Calculated properties

trigonal TlSbTeO$_{6}$ (#149), ε$_{biax}$ = -1% in the (0001) plane; r2SCAN; static ε$_{r}$ 10.3
tetragonal potassium hexafluorotantalate (#132); r2SCAN; static ε$_{r}$ 7.3
YSc2In3N6 (P3m1); PBEsol; static ε$_{r}$ 44.2
Li5PS (P4/mmm), +1.6% uniaxial strain along [001], other dimensions held; PBEsol; static ε$_{r}$ 15.1
monoclinic ordered Mg$_{0.5}$Cd$_{0.5}$HOF (#6); r2SCAN; static ε$_{r}$ 7.0
triclinic CaCl$_{4}$ (#2); r2SCAN; static ε$_{r}$ 9.0
K2HfWO6 (Fm-3m); r2SCAN; static ε$_{r}$ 95.3
orthorhombic RbCa$_{2}$TaO$_{5}$ (#71); PBEsol; static ε$_{r}$ 23.2
Mg2PtO4 (Pbam); PBEsol; static ε$_{r}$ 11.3
CsAsF4 (C2); PBEsol; static ε$_{r}$ 6.8
tetragonal Ca$_{4}$BiSe$_{2}$I (#139); PBEsol (remark: doubtful); static ε$_{r}$ 17.4
triclinic Bi$_{3}$SbSi$_{2}$O$_{10}$ (#1); r2SCAN; static ε$_{r}$ 28.0
trigonal NaPdO$_{6}$Br (#149); PBEsol; static ε$_{r}$ 9.5
rhombohedral BTO (#160), ε$_{biax}$ = -1.6% in the (11-20) plane; r2SCAN; static ε$_{r}$ 69.5; vs measured: unstrained BaTiO3 (trigonal perovskite, R3m): static permittivity 500 (173 to 203 K, approximate, below 100 MHz)
Be2Zn2S3Se (Pm); r2SCAN; static ε$_{r}$ 8.3
GaNbO4 (F-43m); N12; static ε$_{r}$ 4.4
monoclinic ScInAu$_{2}$O$_{6}$ (#10); PBEsol (remark: doubtful); static ε$_{r}$ 16.8
cubic PbTiF$_{6}$ (#225), -1.5% uniaxial strain parallel to [001]; PBEsol; static ε$_{r}$ 13.1
ZnInGaSe3Te (P1); PBEsol (remark: doubtful); static ε$_{r}$ 11.9
CsSiH3 (P21/m); PBEsol; static ε$_{r}$ 6.9
tetragonal Ba$_{2}$InO$_{3}$F (#129), ε$_{biax}$ = -1% in the (001) plane; r2SCAN; static ε$_{r}$ 18.7
trigonal K$_{3}$Ta$_{2}$BiO$_{9}$ (#164); PBEsol; static ε$_{r}$ 44.8
orthorhombic lutetium orthovanadate (#63); r2SCAN; static ε$_{r}$ 11.3
tetragonal Ba$_{2}$BeN$_{2}$ (#139); r2SCAN (remark: doubtful); static ε$_{r}$ 35.0